Simulation summary

Within r2SCAN+rVV10, Ti3ZnO (Cmcm) is found to have a magnetic moment per atom of 0.00 μB per atom.

Sn2Sr3Se7 (P21/c) was studied in r2SCAN+rVV10, where its magnetic moment per atom equals 0.00 μB per atom.

Ti2CrO5 (Cmcm) was studied in r2SCAN+U, where its magnetic moment per atom equals 0.00 μB per atom.

ScTe2 (Immm) was studied in r2SCAN+rVV10, where its magnetic moment per atom equals 0.00 μB per atom.

Measurements on VCoSb (F-43m) find a saturation moment per atom of 0.06 μB (C1_b half-Heusler). Within r²SCAN, VCoSb (F-43m) is found to have a magnetic moment per atom of 0.33 μB per atom.

Within r2SCAN+rVV10, AgSbS (Pnma) is found to have a magnetic moment per atom of 0.00 μB per atom.

CrPtSbO6 (P42nm) was studied in r2SCAN+U, where its magnetic moment per atom equals 0.00 μB per atom.

Sn3Sr2BaO9 (C2) was studied in r²SCAN, where its magnetic moment per atom equals 0.00 μB per atom.